compound, symmetry, theory, phonon-limited basal-plane resistivity at 300 K [uOhm cm], phonon contribution to the c-axis resistivity at 300 K [uOhm cm], electron-phonon mass enhancement parameter λ, electron mean free path (EMFP) at 300 K [nm]
Mo4V2C3, P31m, r2SCAN meta-GGA, 15.33, 10.32, 0.372, 7.269